Computed values

Rb2VNbO6 [Fm-3m] was studied in PET-OMAD-S (machine-learned potential) (remark: without LO-TO splitting), where its highest zone-center phonon equals 789 cm-1.
Within LDA, Sr2TiRuO6 [I4/m] (remark: doubtful: it includes the strain energy of another functional's geometry) is found to have a formation energy of -3.01 eV/atom.